Simulation summary

1. indium gallium oxide (amorphous, 2 In per 1 Ga), O atom (bonded to 1 In and 2 Ga; 3.01 Å from the defect) at interstitial H (charge -1; as a hydroxyl; nearest metals Ga at 2.4 Å, In at 2.7 Å, In at 2.8 Å, Ga at 2.8 Å and In at 3.0 Å): r2SCAN (remark: not checked against measurements; a learned potential made the glass; it may ionize in a larger cell; metals trap two of the electrons, and in HSE06 such forms are almost never as stable as charge +1; without the cell's charged background, about 0.2 eV higher per unit of positive charge; with the core hole its sign may differ) initial-state chemical shift of the O 1s binding energy from its mean in the defect-free film 0.19 eV, initial-state O 1s core-level shift (CLS) from the same atom's binding energy in the pristine structure 0.11 eV